Ge1 Lu1 Te3 Tl1 (P2_1/m, #11); r2SCAN+rVV10; d_NN(Ge–Te): 2.69 Å; d_NN(Lu–Te): 2.99 Å; d_NN(Tl–Te): 3.38 Å
C10H9NO (P2_1, #4); r2SCAN+rVV10; energy separation between the two highest valence bands: 0.01 eV
Cu5 Mg1 Sc6 (Cmmm, #65); DFT (r2SCAN); intensity reflection coefficient at 450 nm: 37 %; intensity reflection coefficient at 550 nm: 40 %; intensity reflection coefficient at 633 nm: 47 %; intensity reflection coefficient at 650 nm: 48 %
I6 O18 Rb2 Sn1 (R-3, #148); DFT (r2SCAN); iodine 5p occupation number per atom: 2.2; DOS-weighted average of E − E_VBM over occupied I 5p states: -4.87 eV; oxygen 2p occupation number per atom: 5.0; DOS-weighted average of E − E_VBM over occupied O 2p states: -2.14 eV
Hf1 Ta1 W1 (Imma, #74); DFT (r2SCAN); ε_2^inter(0.5 eV): 50; ε_2^inter(0.75 eV): 40; ε_2^inter(1 eV): 36; ε_2^inter(1.25 eV): 33; ε_2^inter(1.5 eV): 26; ε_2^inter(2 eV): 27
H1 Ho1 O12 P4 (P2_1/c, #14); DFT (r2SCAN) (remark: 4f levels left out); energy above the convex hull: 0.0 meV atom⁻¹; D_calc: 3.50 g cm⁻³
Pt1 Rh5 V6 (Immm, #71); DFT (r2SCAN); slope of ln(magnetic moment) vs. ln(volume): 6.15; inverse volume compressibility: 215 GPa
Sr2MgPt3Sb4 (P-4m2); DFT (r2SCAN); calculated energy gap: 0.00 eV
Al1 Cu2 In1 Rh2 Ti2 (P-4m2, #115); DFT (r2SCAN); electronic density of states at the Fermi level N(E_F): 0.75 per eV per atom
In1 Pb3 Y2 (Cmmm, #65); DFT (r2SCAN); d_NN(In–Pb): 3.24 Å; shortest Pb–Pb bond length: 3.25 Å; d_NN(Y–Pb): 3.25 Å
HfNiRhPt (Pmmm); DFT (r2SCAN); Hf 5d partial density of states at the Fermi level per eV per Hf atom: 0.11; Ni 3d partial density of states at the Fermi level per eV per Ni atom: 0.70; Rh 4d partial density of states at the Fermi level per eV per Rh atom: 0.46; Pt 5d partial density of states at the Fermi level per eV per Pt atom: 0.26
Fr2MnTiS4 (Fddd); r2SCAN+rVV10; effective hole mass parallel to a: 1.0 m_0; hole mass along the b-axis: 16 m_0